According to r2SCAN, zinc-blende SiC (3C, F-43m) with 6.25% Sb substitution on the C sublattice (3.0×10²¹ dopants/cm³) (periodically repeated neutral impurity with -43m point symmetry, at the pure host's r2SCAN lattice constants) (remark: not checked against measurements) has a mean nearest-neighbor distance of Sb of 2.313 Å, a displacement of Sb from the lattice site of 0.00 Å and a mean nearest-neighbor distance of the replaced atom in the undoped host of 1.887 Å. According to r2SCAN, Sb-doped SnO₂ (P42/mnm, 6.25% of Sn sites substituted, 1.7×10²¹ cm⁻³) (periodic array of neutral dopants, at the undoped r2SCAN lattice, site symmetry mmm) (remark: not checked against measurements) has a mean nearest-neighbor distance of Sb of 2.013 Å, a shortest nearest-neighbor distance of Sb of 2.008 Å, a longest nearest-neighbor distance of Sb of 2.016 Å, a displacement of Sb from the lattice site of 0.00 Å and a mean nearest-neighbor distance of the replaced atom in the undoped host of 2.064 Å.